crystal & system & method & remark & result \\
\hline
amorphous gallium zinc oxide with an atomic Ga:Zn ratio of 5:1 & O atom (bonded to 3 Ga; 2.31 Å from the defect) at an O vacancy holding two H (charge 0; as two H on metals; the missing O was bonded to 3 Ga; nearest metals Ga at 1.9 Å, Ga at 2.1 Å, Ga at 2.6 Å, Ga at 3.0 Å and Ga at 3.4 Å) & HSE06 on r2SCAN geometries & such values missed their lab check; a learned potential made the glass & quadrupole coupling C_Q of ¹⁷O 5.10 MHz \\
amorphous In-Ga-Zn oxide (In:Ga:Zn = 2:1:2) & O atom (bonded to 1 In and 3 Zn; 3.55 Å from the defect) at two interstitial H from a split H2 (charge 0; as one H on metal and a hydroxyl; the metals nearest to either H are Zn at 1.6 Å, In at 2.7 Å, In at 2.8 Å, Zn at 2.8 Å and In at 3.1 Å) & LAK on r2SCAN geometries & such values missed their lab check; a learned potential made the glass & quadrupole coupling C_Q of ¹⁷O 2.94 MHz \\
amorphous InGaZnO₄ cooled from the melt at 270 K/ps & O atom (bonded to 2 In and 2 Ga; 2.66 Å from the defect) at an O vacancy with one H 4.6 Å away (charge +1; as H on metal; the missing O was bonded to 1 In and 3 Zn; the metals nearest to the vacant site are Zn at 1.9 Å, Zn at 2.3 Å, In at 2.6 Å, Zn at 2.9 Å and Ga at 3.2 Å) & HSE06 on r2SCAN geometries & such values missed their lab check; a learned potential made the glass; includes a lasting rearrangement of the glass & quadrupole coupling C_Q of ¹⁷O 4.07 MHz \\
amorphous gallium zinc oxide with an atomic Ga:Zn ratio of 1:2 & O atom (bonded to 2 Ga and 2 Zn at 1.86 to 2.40 Å), no defects, quench #3 & LAK on r2SCAN geometries & such values missed their lab check; a learned potential made the glass & quadrupole coupling C_Q of ¹⁷O 3.19 MHz \\
amorphous gallium zinc oxide with an atomic Ga:Zn ratio of 1:1 & O atom (bonded to 2 Ga and 1 Zn; 3.55 Å from the defect) at interstitial H (charge -1; as H on metal; nearest metals Zn at 1.6 Å, Zn at 1.7 Å, Ga at 3.2 Å, Ga at 3.2 Å and Ga at 3.5 Å) & r²SCAN & such values missed their lab check; a learned potential made the glass; usually not the lowest form at this charge; includes a lasting rearrangement of the glass & quadrupole coupling C_Q of ¹⁷O 4.69 MHz; field-gradient asymmetry η 0.87 \\
In-Ga-Zn oxide (amorphous, 4:1:1 metal atomic ratio) & O atom (bonded to 2 In and 1 Ga; 2.71 Å from the defect) at an O vacancy holding two H (charge +2; as one H on metal and a hydroxyl; the missing O was bonded to 4 In; nearest metals In at 2.1 Å, In at 2.3 Å, In at 2.5 Å, In at 2.6 Å and Ga at 3.3 Å) & HSE06 on r2SCAN geometries & such values missed their lab check; a learned potential made the glass & quadrupole coupling C_Q of ¹⁷O 5.14 MHz \\
amorphous indium zinc oxide with an atomic In:Zn ratio of 2:1 & O atom (bonded to 2 In and 2 Zn at 1.87 to 2.26 Å), no defects, quench #6 & LAK on r2SCAN geometries & such values missed their lab check; a learned potential made the glass & quadrupole coupling C_Q of ¹⁷O -2.26 MHz \\
amorphous indium gallium oxide with an atomic In:Ga ratio of 3:1 & O atom (bonded to 3 In and 1 Ga; 3.54 Å from the defect) at interstitial H (charge +1; as a hydroxyl; nearest metals In at 2.6 Å, In at 2.6 Å, In at 2.6 Å, In at 2.8 Å and In at 3.2 Å) & LAK on r2SCAN geometries & such values missed their lab check; a learned potential made the glass; includes a lasting rearrangement of the glass & quadrupole coupling C_Q of ¹⁷O 2.93 MHz \\
amorphous indium zinc oxide with an atomic In:Zn ratio of 5:1 & O atom (bonded to 3 In and 1 Zn; 2.49 Å from the defect) at an O vacancy holding two H (charge +2; as one H on metal and a hydroxyl; the missing O was bonded to 3 In; nearest metals In at 2.0 Å, In at 2.1 Å, In at 2.3 Å, Zn at 3.4 Å and In at 3.6 Å) & LAK on r2SCAN geometries & such values missed their lab check; a learned potential made the glass & quadrupole coupling C_Q of ¹⁷O -2.63 MHz \\
amorphous indium gallium oxide with an atomic In:Ga ratio of 2:1 & O atom (bonded to 2 In and 2 Ga; 2.38 Å from the defect) at interstitial H (charge -1; as H on metal; nearest metals Ga at 1.7 Å, In at 2.2 Å, In at 2.8 Å, Ga at 2.9 Å and Ga at 3.1 Å) & HSE06 on r2SCAN geometries & such values missed their lab check; a learned potential made the glass; the structure isn't a minimum in HSE06; usually not the lowest form at this charge & quadrupole coupling C_Q of ¹⁷O -2.93 MHz \\
In-Ga-Zn oxide (amorphous, 3:1:2 metal atomic ratio) & O atom (bonded to 3 In and 1 Zn; to 2 In and 1 Zn without the defect; 2.74 Å from the defect) at interstitial H (charge +1; as a hydroxyl; nearest metals Zn at 2.5 Å, In at 2.5 Å, In at 2.8 Å, In at 2.9 Å and Ga at 2.9 Å) & r²SCAN & such values missed their lab check; a learned potential made the glass; the sign means little, as η is near 1 & quadrupole coupling C_Q of ¹⁷O 3.27 MHz; field-gradient asymmetry η 0.98 \\
In-Ga-Zn oxide (amorphous, 1:4:1 metal atomic ratio) & O atom (bonded to 2 Ga and 1 Zn at 1.87 to 1.92 Å), no defects, quench #6 & r2SCAN with semicore states & such values missed their lab check; a learned potential made the glass & quadrupole coupling C_Q of ¹⁷O 6.37 MHz \\
amorphous In-Zn oxide (In:Zn = 1:2) & O atom (bonded to 1 In and 3 Zn at 1.99 to 2.23 Å), defect-free, quenched sample 7 & LAK on r2SCAN geometries & such values missed their lab check; a learned potential made the glass & quadrupole coupling C_Q of ¹⁷O 1.88 MHz \\
amorphous In-Ga-Zn oxide (In:Ga:Zn = 1:3:2) & O atom (bonded to 2 Ga and 1 Zn; 3.55 Å from the defect) at interstitial H (charge +1; as a hydroxyl; nearest metals Ga at 2.4 Å, Zn at 2.6 Å, In at 3.0 Å, Ga at 3.1 Å and Zn at 3.3 Å) & LAK on r2SCAN geometries & such values missed their lab check; a learned potential made the glass & quadrupole coupling C_Q of ¹⁷O -3.48 MHz \\
amorphous In-Ga oxide (In:Ga = 1:1) & O atom (bonded to 1 In and 2 Ga; 3.72 Å from the defect) at interstitial H (charge +1; as a hydroxyl; nearest metals Ga at 2.4 Å, Ga at 2.4 Å, In at 2.8 Å, In at 2.9 Å and Ga at 3.0 Å) & r²SCAN & such values missed their lab check; a learned potential made the glass; includes a lasting rearrangement of the glass & quadrupole coupling C_Q of ¹⁷O 5.68 MHz; field-gradient asymmetry η 0.52 \\
amorphous indium gallium oxide with an atomic In:Ga ratio of 1:5 & O atom (bonded to 3 Ga at 1.85 to 1.86 Å), no defects, quench #7 & LAK on r2SCAN geometries & such values missed their lab check; a learned potential made the glass & quadrupole coupling C_Q of ¹⁷O 6.54 MHz \\